Within HSE, Lu2CBr2 (P-3m1) is found to have a calculated band gap E<sub>g</sub> of 1.57 eV.
Within r2SCAN+U, BaCuO<sub>2</sub> (P6<sub>3</sub>/mmc, #194) is found to have a calculated band gap E<sub>g</sub> of 0.53 eV.
Within HSE, LiBaSb (P6<sub>3</sub>/mmc, #194) is found to have a calculated band gap E<sub>g</sub> of 1.26 eV.
Ag<sub>2</sub>CuPS<sub>4</sub> (I-4, #82) was studied in HSE, where its calculated band gap E<sub>g</sub> equals 2.34 eV.
Within HSE, Rb<sub>2</sub>PuTa<sub>2</sub>O<sub>7</sub> (I4/mmm, #139) is found to have a calculated band gap E<sub>g</sub> of 0.00 eV.
CdSn<sub>2</sub>S<sub>2</sub>Br<sub>2</sub> (C2/m, #12) was studied in HSE, where its calculated band gap E<sub>g</sub> equals 2.38 eV.
Within HSE, Ba(BF4)F (Amm2) is found to have a calculated band gap E<sub>g</sub> of 9.33 eV.
Fe<sub>2</sub>NiRuP<sub>2</sub> (Pmc2<sub>1</sub>, #26) was studied in r²SCAN, where its calculated band gap E<sub>g</sub> equals 0.00 eV.